Simulation summary

formula, symmetry, theory, shortest Ir–H distance [Å], shortest Na–H distance [Å]
Na2IrH5, Pnma, r2SCAN meta-GGA, 1.61, 2.33